First-principles data

amorphous SiO2 with 4.1 OH/nm², MoOCl4 adsorbed on a full inhibitor layer of butylphosphonic acid (bound by BuPO3H2 + OH* → PC4H10O3* + H2O; 3.4 per nm²), 1.45 nm² periodic slab model by transition-state theory on rev-vdW-DF2//r²SCAN+rVV10 (remark: not checked against measurements; one patch of a glass that a learned potential made; the slab has a lower form; with estimated vibrations) -> log10 k_des (k_des in s⁻¹) for desorption of the intact molecule at 250 °C 12.4